Simulation summary

Task: estimate the vdW-DF-cx result for the (1 1 0) surface plane of TiZr$_2$Hf$_2$N$_5$ in I4mm (9.0 Å thick film).
Answer: E$_{vac}$ − E$_F$ 2.11 eV

Q: What does r2SCAN+rVV10+SOC give for the (10$\bar{1}$0) surface plane of SnPt$_2$Y in P6$_3$/mmc (7.8 Å thick film)?
A: The E$_{vac}$ − E$_F$ is 3.91 eV.

Q: What does HSE06 give for the (0001) surface plane of InPt$_3$ in P6$_3$/mmc (9.2 Å thick film)?
A: The E$_{vac}$ − E$_F$ is 5.23 eV.

Q: What does HSE06 give for the (0 0 1) surface plane of Au$_8$PdMg$_2$ in C2/m (18.6 Å thick film)?
A: The E$_{vac}$ − E$_F$ is 4.60 eV.

Task: estimate the PBEsol result for a (10$\bar{1}$0) surface slab of InPdTi (about 8 Å thick, with zinc in place of the outermost indium).
Answer: E$_{vac}$ − E$_F$ 4.85 eV

Q: What does LDA give for the (110) surface of Heusler TiCo2Sn in Fm-3m (8.5 Å film) (remark: doubtful)?
A: The E$_{vac}$ − E$_F$ is 4.22 eV.

Task: estimate the vdW-DF-cx result for the (110) surface of PtAuAg2 in Pmm2 (9.2 Å film) (remark: doubtful: the k-mesh, or the interpolation on it, may be too coarse).
Answer: E$_{vac}$ − E$_F$ 5.05 eV

Task: estimate the r2SCAN result for the (100) surface of ScIrGa in Pnma (9.5 Å film).
Answer: E$_{vac}$ − E$_F$ 3.18 eV

Task: estimate the PBEsol result for a neutral Sb-on-Se antisite defect (SbSe) in a sheet of SbSe$_2$ (supercell of 48 atoms) (remark: doubtful).
Answer: E$_{vac}$ − E$_F$ 5.18 eV

Task: estimate the r2SCAN result for the (0 1 0) surface plane of RuMoGe$_4$ in P2$_1$/m (5.2 Å thick film).
Answer: E$_{vac}$ − E$_F$ 4.61 eV

Task: estimate the BLYP result for the (1 0 1) surface plane of Ir$_2$FeTi$_3$ in P4/mmm (14.0 Å thick film).
Answer: E$_{vac}$ − E$_F$ 2.81 eV

Q: What does r2SCAN give for the (001) surface of Au8In2Ge in Immm (5.9 Å film) (remark: doubtful)?
A: The E$_{vac}$ − E$_F$ is 4.65 eV.